Calculated properties

r2SCAN+rVV10 run on Pca2₁ ZrO2 with 6.25% Er on cation sites, compensated by vacancies on 1.56% of O sites, clamped to the polar phase's (001) plane at -2% biaxial strain, in its own lowest orientation, one quasi-random Zr30Er2O63 cell (remark: not checked against measurements) finished: energy referenced to the polar Pca21 film = -24.6 meV per formula unit